Simulation summary

Crystal  Symmetry  System  Method  Remark  Result
the reaction CH2N* → HCN* + H* on Si/Ti-terminated Ti5Si3(0001)  -  -  harmonic transition-state theory on optB88-vdW//rev-vdW-DF2  the same calculation in rev-vdW-DF2 missed its lab check on barriers; the program warned about an electronic state  log10(k$_{1}$/s⁻¹), forward step, T = 200 °C 8.7; log10(k$_{1}$/s⁻¹), forward step, T = 300 °C 9.4; log10(k$_{1}$/s⁻¹), forward step, T = 400 °C 9.9; log₁₀(k_−1/s⁻¹), reverse step, per site with θ = 1 for each reacting adsorbate, T = 300 °C -4.8
amorphous-phase TiO$_{2}$  -  reaction Ti-O + CH3OH → Ti-OCH3 + H-O of one molecule with one Ti-O bond, one bond chosen as representative, 1.97 Å long, coordination 6 O at the attacked Ti and 3 Ti at the leaving O, angles to the bond at that O 102° and 145°  r2SCAN on r2SCAN+rVV10 geometries  the same calculation in r2SCAN+rVV10 missed its lab check on reaction energies; a learned potential made the glass; other bonds change too; the search is unsure in glasses with a metal; the attacked bond doesn't fully break  energy of reaction from the separated gas molecule and glass, negative when energetically favored 3.23 eV
H adatoms on Al/Cu-terminated η2-CuAl(001), axes b < c < a  -  surface cell area 1.23 nm²  RPBE//rev-vdW-DF2  not checked against measurements  average formation energy per adsorbate at a coverage of 0.8 nm⁻², relative to gas-phase H$_{2}$ -0.12 eV; average formation energy per adsorbate at a coverage of 4.1 nm⁻², relative to gas-phase H$_{2}$ 0.04 eV; average formation energy per adsorbate at a coverage of 6.5 nm⁻², relative to gas-phase H$_{2}$ 0.08 eV; average formation energy per adsorbate at a coverage of 8.1 nm⁻², relative to gas-phase H$_{2}$ 0.10 eV
rutile TiO2 with 1 B for Ti and 1 Ta for Ti in 16 formula units  -  lowest arrangement found, stress-free, space group P1, the ideal rutile cell's axes a ≤ b  PBEsol on r2SCAN+rVV10 geometries  not checked against measurements; the rutile cell can't hold a distortion that may lower it  mean Born dynamical charge of boron in the a direction 3.16 e; mean B BEC along b 1.53 e; average Born effective charge of B along the c axis 3.73 e; mean Born dynamical charge of oxygen in the a direction -2.91 e; mean O BEC along b -2.92 e; average Born effective charge of O along the c axis -3.50 e
BiSbTe$_{3}$  P2/m  P$_{\mathrm{Bi}}$ center, atomically ordered alloy  HSE06  this method missed its lab check  only stable charge state 0.00 e
interstitial oxygen near the interface between amorphous HfO$_{2}$ and the underlying amorphous Al$_{2}$O$_{3}$  -  1.8 Å into amorphous HfO$_{2}$ from interface 1, bonded to 2 Al + 1 O at charge +2 and to 4 Al at charge -2, E$_{F}$ at the VBM of amorphous HfO$_{2}$, vs O$_{2}$ molecules  HSE06  one site in one model; the defect moves or rebonds away from this site; not checked against measurements  formation energy of the 0 charge state 0.90 eV
the gas-phase ion-pair formation e⁻ + AsMe2(SiMe3) → AsMe(SiMe3)⁺ (rearranged) + CH3⁻ + e⁻  -  -  B2GP-PLYP-D3(BJ)//ωB97X-D3(BJ)  not checked against measurements  thermodynamic threshold energy at 0 K 9.89 eV
ordered Hf$_{0.5}$Zr$_{0.5}$O$_{2}$  Pc  Ta$_{\mathrm{Hf}}$-Sr$_{\mathrm{Hf}}$ pair, polar orthorhombic phase, Hf and Zr in alternate (001) planes, charge -2, spin 1/2, about C1 symmetry, nucleus: O with 1 Ta at 2.04 Å, 1 Zr at 2.13 Å and 1 Hf at 2.14 Å, 2.04 Å from the atom with the most spin  r2SCAN on HSE06 geometries  in a test radical the isotropic part was over 25% off the all-electron value  a$_{iso}$(¹⁷O) -0.20 MHz; ¹⁷O dipolar hyperfine coupling T (A∥ = a$_{iso}$ + 2T) -3.22 MHz
Al$_{2}$O$_{3}$/Al$_{0.25}$Ga$_{0.75}$N(0001) interface  -  Al atom (bonded to 3 N at 1.87 to 1.89 Å and 1 S at 2.24 Å; bonded to the added S; 1.7 Å into the Al0.25Ga0.75N from the interface at the N face (000-1) of Al0.25Ga0.75N) at an N dangling bond (backed by two Ga and one Al) with S in place of the N (charge 0; 0.6 Å into the Al0.25Ga0.75N from the interface at the N face (000-1) of Al0.25Ga0.75N) in a stack  HSE06  one small model of the interface; the glass has partly ordered  IAO atomic charge of aluminum in the electronic ground state 0.97 e
gaseous Ti(CF3)4  -  name: tetrakis(trifluoromethyl)titanium  binary-encounter-Bethe (BEB) theory on G0W0 levels//ωB97X-D3(BJ)  not checked against measurements  maximum of the total ionization cross section σ$_{ion}$(E) for electron collisions 23.0 Å²; energy of the electron-impact ionisation cross-section maximum 116 eV
aqueous Al-N scission with HBr as the etching species (Al(OH)$_{2}$(H$_{2}$O)-NHAl(OH)$_{2}$(H$_{2}$O) cluster for AlN)  -  3 additional explicit water molecules, 1 M preassociated etchant, incoming ligand binds to the metal first  ωB97M-V/SMD//B3LYP-D4  this method missed its lab check; the metal has fewer neighbors than in many solids, so may react far more easily than its film; the metal may hold too few waters; ωB97M-V's barriers on metals are below measured ones; forms with a further bridge, which can be much lower, were left out  gas-phase electronic contribution to the activation free energy at 25 °C 71.3 kJ/mol; continuum solvation contribution to the Gibbs energy of activation at 25 °C 7.3 kJ/mol; ZPE contribution to ΔG‡ at 25 °C -1.9 kJ/mol; thermal enthalpy contribution to the Gibbs free energy of activation at 25 °C -1.4 kJ/mol; ΔG‡ − ΔH‡ at 25 °C (entropic term, −TΔS‡) 2.8 kJ/mol
tetragonal (P42/nmc) ZrO2 with Sr on 6.25% of the cation sites and Ta on 12.5% of the cation sites  -  stress-free, one quasi-random Zr26Ta4Sr2O64 cell  r2SCAN+rVV10  the tetragonal cell is distorted, and is tetragonal only on average  CN_eff(Ta) 5.5; average length of bonds to Ta 1.977 Å; CN_eff(Zr) 6.2; average length of bonds to Zr 2.135 Å; CN_eff(Sr) 7.8; average length of bonds to Sr 2.444 Å